DFT results

1. AlInBP$_{3}$ (No. 156): PET-OMAD-S (machine-learned potential) lowest ω$_{opt}$(Γ) (< 0 if imaginary) 40.54 cm-1
2. MoRh2Zn (P4/mmm): DFT-LDA lowest ω$_{opt}$(Γ) (< 0 if imaginary) 142.8 cm-1
3. MoCo3Ni4 (I4/mmm): SevenNet-l3i5 (machine-learned potential) lowest ω$_{opt}$(Γ) (< 0 if imaginary) 126.9 cm-1
4. SnCd$_{4}$S$_{4}$Se (No. 160): PET-OMat-S (machine-learned potential) lowest ω$_{opt}$(Γ) (< 0 if imaginary) 33.99 cm-1
5. Nb5Mo4Fe (P4/mmm): SevenNet-0 (machine-learned potential) lowest ω$_{opt}$(Γ) (< 0 if imaginary) 40.89 cm-1
6. AlIr$_{2}$Mo (No. 123): PET-OMAD-S (machine-learned potential) lowest ω$_{opt}$(Γ) (< 0 if imaginary) 110.1 cm-1
7. AgCoY$_{4}$ (No. 15): MACE-MPA-0 (machine-learned potential) lowest ω$_{opt}$(Γ) (< 0 if imaginary) 37.62 cm-1
8. HgCu$_{2}$GeSSe$_{3}$ (No. 8): PET-MAD-S 1.6 (machine-learned potential) lowest ω$_{opt}$(Γ) (< 0 if imaginary) 39.21 cm-1
9. SrGeN$_{2}$ (No. 14): PET-MAD-S 1.6 (machine-learned potential) lowest ω$_{opt}$(Γ) (< 0 if imaginary) 80.08 cm-1
10. MoNbCr$_{2}$N$_{4}$ (No. 156): GGA-PBEsol lowest ω$_{opt}$(Γ) (< 0 if imaginary) 146.3 cm-1
11. IrFe$_{3}$ (No. 59): GGA-PBEsol (remark: doubtful) lowest ω$_{opt}$(Γ) (< 0 if imaginary) 133.2 cm-1
12. Co$_{3}$Fe$_{3}$Mn (No. 160): GGA-PBEsol lowest ω$_{opt}$(Γ) (< 0 if imaginary) 67.27 cm-1
13. La2Zr3Zn2 (R3m): MACE-MPA-0 (machine-learned potential) lowest ω$_{opt}$(Γ) (< 0 if imaginary) 46.11 cm-1
14. In$_{5}$P$_{2}$AsSb$_{2}$ (No. 44): GGA-PBEsol lowest ω$_{opt}$(Γ) (< 0 if imaginary) 33.64 cm-1
15. Cu$_{2}$Rh$_{5}$Mn (No. 139): PET-OMat-S (machine-learned potential) lowest ω$_{opt}$(Γ) (< 0 if imaginary) 117.8 cm-1
16. Pb$_{2}$FeTaO$_{6}$ (lead ferrotantalate) (No. 87): PET-OMat-S (machine-learned potential) (remark: not the ground state) lowest ω$_{opt}$(Γ) (< 0 if imaginary) -33.90 cm-1
17. BaPdNiGa (R3m): MACE-MPA-0 (machine-learned potential) lowest ω$_{opt}$(Γ) (< 0 if imaginary) 40.43 cm-1
18. Fe$_{2}$MnB (No. 82): PET-OMat-S (machine-learned potential) lowest ω$_{opt}$(Γ) (< 0 if imaginary) 106.8 cm-1
19. Ga$_{2}$Pd$_{8}$Ge (No. 71): PET-OMAD-S (machine-learned potential) lowest ω$_{opt}$(Γ) (< 0 if imaginary) 77.08 cm-1
20. Au$_{5}$Y$_{3}$ (No. 189): PET-OMat-S (machine-learned potential) lowest ω$_{opt}$(Γ) (< 0 if imaginary) 29.45 cm-1
21. CdAt2 (R-3m): rVV10 lowest ω$_{opt}$(Γ) (< 0 if imaginary) 15.63 cm-1
22. Ni$_{5}$Ta (No. 65): GGA-PBEsol lowest ω$_{opt}$(Γ) (< 0 if imaginary) 151.7 cm-1
23. GaZn$_{4}$Au (No. 123): GGA-PBEsol lowest ω$_{opt}$(Γ) (< 0 if imaginary) 59.90 cm-1
24. Al$_{6}$CoGe$_{2}$ (No. 189): GGA-PBEsol lowest ω$_{opt}$(Γ) (< 0 if imaginary) 90.08 cm-1
25. AlIn$_{4}$P$_{4}$Sb (No. 8): GGA-PBEsol (remark: doubtful: it relaxed to a cell whose proportions differ from the given one's by over 8%) lowest ω$_{opt}$(Γ) (< 0 if imaginary) 27.02 cm-1
26. Zn$_{2}$HgSSe$_{2}$ (No. 44): GGA-PBEsol lowest ω$_{opt}$(Γ) (< 0 if imaginary) 33.01 cm-1
27. Ba$_{2}$GeNAs (No. 11): GGA-PBEsol lowest ω$_{opt}$(Γ) (< 0 if imaginary) 52.47 cm-1
28. Ni$_{4}$Co$_{2}$La$_{3}$ (No. 12): PET-OMat-S (machine-learned potential) lowest ω$_{opt}$(Γ) (< 0 if imaginary) 66.82 cm-1
29. SrCu3Ge2 (C2/m): GGA-PBEsol lowest ω$_{opt}$(Γ) (< 0 if imaginary) 60.19 cm-1
30. Cu$_{2}$AgSrSb$_{2}$ (No. 164): PET-MAD-S 1.6 (machine-learned potential) lowest ω$_{opt}$(Γ) (< 0 if imaginary) 59.67 cm-1
31. Sr2NiGe (R3m): MACE-MPA-0 (machine-learned potential) lowest ω$_{opt}$(Γ) (< 0 if imaginary) 73.54 cm-1
32. La2Ni (C2/m): r²SCAN (remark: doubtful: it relaxed to a cell whose proportions differ from the given one's by over 8%) lowest ω$_{opt}$(Γ) (< 0 if imaginary) 47.13 cm-1